DFT results

formula	space group	system	measured	theory	remark	result
HfTiS4	P3m1	-	-	rev-vdW-DF2	-	reciprocal of the direction-averaged inverse hole effective mass 0.294 m_e
In3Al5P8	P3m1	-	-	PBEsol	-	reciprocal of the direction-averaged inverse hole effective mass 0.353 m_e
beta-P4S5	-	-	-	GLLB-SC	doubtful	reciprocal of the direction-averaged inverse hole effective mass 1.586 m_e
LaAlO3	Imma	-3% biaxial strain in the (001) plane	-	PBE+D3	-	reciprocal of the direction-averaged inverse hole effective mass 0.965 m_e
Pb3Zr2TiO9	Amm2, #38	-1.5% (100) biaxial strain	-	PBE	-	reciprocal of the direction-averaged inverse hole effective mass 0.601 m_e; energy difference ΔE with respect to the unstrained lattice 3.586 meV/atom; mean in-plane stress σ_∥ (positive = tensile) -2.864 GPa
InSc5Al2N8	I-4m2, #119	-	-	PBE	-	reciprocal of the direction-averaged inverse hole effective mass 2.288 m_e
Al3P2As	P3m1, #156	-	-	LDA	-	reciprocal of the direction-averaged inverse hole effective mass 0.309 m_e
Au2O3	Fdd2, #43	-	-	r²SCAN	-	reciprocal of the direction-averaged inverse hole effective mass 2.109 m_e
ordered Hg0.25Zn0.75Te	P3m1, #156	-	-	PBEsol	doubtful: the gap is so narrow that the bands may be inverted	reciprocal of the direction-averaged inverse hole effective mass 0.089 m_e
KLiNb2O6	R32, #155	-	-	PBEsol	-	reciprocal of the direction-averaged inverse hole effective mass 1.883 m_e
Zn2GeSiN4	Pc, #7	uniaxial strain ε = -0.5% along [001]	-	PBE	-	reciprocal of the direction-averaged inverse hole effective mass 1.095 m_e; energy difference ΔE with respect to the unstrained lattice 0.231 meV/atom; longitudinal stress in uniaxial tension (+) or compression (−) -1.236 GPa
cubic diamond (C)	-	-2% (001) biaxial strain	unstrained C (diamond, Fd-3m): hole mass 0.75 m_e (Hall effective mass)	GFN1-xTB (tight binding)	-	reciprocal of the direction-averaged inverse hole effective mass 0.408 m_e; energy difference ΔE with respect to the unstrained lattice 17.36 meV/atom; mean in-plane stress σ_∥ (positive = tensile) -25.70 GPa
Ba2SrTi3O9	Cmmm	at 20 GPa	-	PW91	doubtful	reciprocal of the direction-averaged inverse hole effective mass 1.080 m_e
AuBr	P42/ncm	+2.4% biaxial strain in the (001) plane	-	r²SCAN+D3(BJ)	-	reciprocal of the direction-averaged inverse hole effective mass 0.668 m_e; energy difference ΔE with respect to the unstrained lattice 2.320 meV/atom; mean in-plane stress σ_∥ (positive = tensile) 0.535 GPa
PdTe2	-	sheet, +2% biaxial strain in its plane	-	LDA+SOC	-	reciprocal of the direction-averaged inverse hole effective mass 0.889 m_e
SrAgSBr	P4/nmm, #129	-	-	LAK	doubtful	reciprocal of the direction-averaged inverse hole effective mass 1.295 m_e
Bi2Te2Se	-	2D slab, in-plane ε_xx = ε_yy = +2%	-	WC	-	reciprocal of the direction-averaged inverse hole effective mass 0.550 m_e
Mo2SSe3	P-6m2	-0.75% biaxial strain in the (0001) plane	-	GFN1-xTB (tight binding)	doubtful: it relaxed to a cell whose proportions differ from the given one's by over 8%	reciprocal of the direction-averaged inverse hole effective mass 1.524 m_e; energy difference ΔE with respect to the unstrained lattice 1.128 meV/atom; mean in-plane stress σ_∥ (positive = tensile) -1.239 GPa
Pb2TiSnO6	P4mm, #99	-	-	PBEsol	-	reciprocal of the direction-averaged inverse hole effective mass 0.658 m_e
monoclinic ZrO2	-	uniaxial strain ε = -0.75% along [010]	-	PBEsol	doubtful	reciprocal of the direction-averaged inverse hole effective mass 2.505 m_e
ordered AlP0.5As0.5	P3m1, #156	+3.6% shear deformation between [1-100] and [0001]	-	LDA	-	reciprocal of the direction-averaged inverse hole effective mass 0.331 m_e; energy difference ΔE with respect to the unstrained lattice 3.059 meV/atom; shear stress 1.284 GPa
Na2WO4	Cmcm, #63	-	-	optB88-vdW	-	reciprocal of the direction-averaged inverse hole effective mass 4.029 m_e
zinc-blende ZnSe	F-43m	+2.4% uniaxial strain along [110]	unstrained ZnSe (zincblende, F-43m): hole mass 0.6 m_e	PBE	-	reciprocal of the direction-averaged inverse hole effective mass 0.219 m_e; energy difference ΔE with respect to the unstrained lattice 2.780 meV/atom; longitudinal stress in uniaxial tension (+) or compression (−) 1.710 GPa
ordered Ta1.5Nb0.5O5	Pmm2, #25	-	-	PBEsol	-	reciprocal of the direction-averaged inverse hole effective mass 1.783 m_e